Computed values

At the HSE level, Mn3Al10 [P63/mmc] (remark: doubtful: it includes the strain energy of another functional's geometry) shows a ΔHf of -0.02 eV atom⁻¹.
At the PET-OMat-S (machine-learned potential) level, AuSnSb [P2_13] shows a ΔHf of -0.13 eV atom⁻¹.
According to GGA-PBEsol, YScAl4N6 [Pm] has a ΔHf of -1.37 eV atom⁻¹.
According to revTPSS, CrSb3Se4S4 [C2/m] (remark: doubtful: it includes the strain energy of another functional's geometry) has a ΔHf of -0.30 eV atom⁻¹.
At the MACE-MPA-0 (machine-learned potential) level, LaAl3O6 [C2/c] shows a ΔHf of -3.25 eV atom⁻¹.
According to GGA-PBEsol, RhSb2 [P2_1/c] has a ΔHf of -0.48 eV atom⁻¹.
According to vdW-DF-cx, RhCoZnSn [F-43m] has a ΔHf of -0.24 eV atom⁻¹.
At the GGA-PBEsol level, Ta2MoW2CrN6 [C2/m] shows a ΔHf of -0.74 eV atom⁻¹.
According to LDA, Pd3Ni3Ag2AuIn6 [R3] (remark: doubtful: it includes the strain energy of another functional's geometry) has a ΔHf of -0.25 eV atom⁻¹.
At the GGA-PBEsol level, La8Pt5AuPb2 [Fmm2] shows a ΔHf of -0.88 eV atom⁻¹.
According to r²SCAN, Ca4MgZn3 [I4/mmm] has a ΔHf of -0.17 eV atom⁻¹.
At the HSE level, Ba2SrCaSe2S2 [P2/m] shows a ΔHf of -2.25 eV atom⁻¹.